Calculated properties

Crystal & Symmetry & System & Functional & Remark & Result \\
\hline
Al2InO6Sc(010) surface & P21/c, no. 14 & 10.3 Å film & LDA & - & electron affinity 4.79 eV \\
AsMn2PS6 & - & sheet & PBE & doubtful & electron affinity 4.64 eV \\
Co2MoSi2V & P-4m2, no. 115 & neutral antisite Co on the vanadium sublattice, 24-atom cell, from the pure elements & SevenNet-l3i5 (machine-learned potential) & - & formation energy E_f 1.19 eV \\
Si2TiW & P-6m2, no. 187 & Ga substituting for Si, 25% Ga & PBE & - & density of states within about 0.4 eV of the Fermi energy 0.594 states/eV per atom \\